DFT results

| Formula | Case | Theory | Remark | Result |
|---|---|---|---|---|
| CH₃-terminated amorphous SiO₂ (4.1 Si-CH₃ nm⁻²) | Cl atom (bonded to Al; one of 3 alike) of intact adsorbed AlCl3, adsorbate coverage of 0.69 per nm² | r2SCAN+rVV10 | one small patch, and a learned potential made the glass | d(Cl–Al) 2.11 Å; height along the surface normal, measured from the adsorbate-free slab's topmost heavy atom 0.7 Å |
| bare amorphous Al2O3 | Cl atom (bonded to Al of the surface) of reacted AlMe2Cl (split into C2H6Al (on Al and O) and Cl (on Al)), coverage 0.90 per nm² | r2SCAN+rVV10 | one small patch, and a learned potential made the glass; other products may be lower | bond length between adsorbate Cl and surface Al 2.21 Å; height along the surface normal, measured from the adsorbate-free slab's topmost heavy atom 0.5 Å |
| amorphous InGaZnO₄ surface with OH at an areal density of 6.9 nm⁻² | Cl atom (bonded to Al, and to Zn of the surface; accepting an H bond from O) of intact adsorbed AlMe2Cl, adsorbate coverage of 0.86 per nm² | r2SCAN+rVV10 | one small patch, and a learned potential made the glass; the surface is metastable, as it has a lower form; a bond of the surface opens | d(Cl–Al) 2.30 Å; bond length between adsorbate Cl and surface Zn 2.42 Å; H···A hydrogen-bond length (accepted from O) 2.38 Å; height along the surface normal, measured from the adsorbate-free slab's topmost heavy atom 0.8 Å |
| clean (111) surface of copper | Cl atom (bonded to Al, and to Cu of the surface) of intact adsorbed AlMe2Cl, adsorbate coverage of 1.14 per nm² | r2SCAN+rVV10 | - | d(Cl–Al) 2.28 Å; bond length between adsorbate Cl and surface Cu 2.39 Å; height along the surface normal, measured from the adsorbate-free slab's topmost heavy atom 2.4 Å |